Calculated properties

Crystal	Symmetry	Case	Method	Remark	Result
TaTe4	P4/mcc	-2.4% biaxial strain in the (001) plane	DFT-PBE	-	mean in-plane normal stress in the tension-positive convention -2.460 GPa
rhombohedral lanthanum iron aluminum oxide (La₂FeAlO₆)	R3̄, no. 148	ε_biax = -1.6% in the (0001) plane	DFT-PBEsol	-	mean in-plane normal stress in the tension-positive convention -6.039 GPa
hexagonal nickel indium tin oxide (NiIn₂SnO₆)	P6̄m2, no. 187	ε_biax = +3.6% in the (0001) plane	DFT-PBEsol	-	mean in-plane normal stress in the tension-positive convention 8.200 GPa; mean density of states in a window of roughly ±0.2 eV centred on E_F 0.145 states/eV per atom
tetragonal Rh-Cu-Al compound RhCuAl₂	P4mm, no. 99	ε_biax = -1% in the (001) plane	DFT-PBE	doubtful	mean in-plane normal stress in the tension-positive convention -2.017 GPa